Calculated properties

Q: What does r²SCAN give for RuRe<sub>3</sub>V<sub>12</sub> (Pm-3m)?
A: The B<sub>0</sub> is 248 GPa.